Calculated properties

YbGa₂Al₂ in No. 139 by r2SCAN -> computed band gap 0.00 eV
ZrFe₅P₃ in No. 62 by r2SCAN -> computed band gap 0.00 eV
V₃OF₁₁ in No. 4 by HSE06 -> computed band gap 3.85 eV
Eu2NH in R-3m by HSE06 -> computed band gap 0.48 eV
Cs5I4Cl in Immm by HSE06 -> computed band gap 4.97 eV
CsZnCrCl₆ in No. 149 by HSE06 -> computed band gap 4.24 eV
DyRh2Zn20 in Fd-3m by r2SCAN (remark: 4f levels left out) -> computed band gap 0.00 eV
NaLi₄F₆ in No. 63 by r2SCAN -> computed band gap 0.00 eV
Li₃Mn₂TiSe₆ in No. 12 by HSE06 -> computed band gap 0.00 eV
BaSrZr₂O₆ in No. 123 by HSE06 -> computed band gap 4.77 eV
K₃PaV₂Se₆ in No. 12 by HSE06 -> computed band gap 2.25 eV
AgAuP₃ in No. 12 by HSE06 -> computed band gap 0.59 eV
Ba₃YFe₂O₉ in No. 164 by HSE06 -> computed band gap 0.00 eV
La₃SnO₂ in No. 139 by r2SCAN -> computed band gap 0.00 eV
C₈H₁₈Br₄Si₂ in No. 2 by HSE06 -> computed band gap 4.97 eV
Dion–Jacobson CsNdTa₂O₇ in No. 123 by HSE06 (remark: 4f levels left out) -> computed band gap 3.65 eV [observed: CsNdTa2O7 (phase not stated): band gap 4.4 eV (powder)]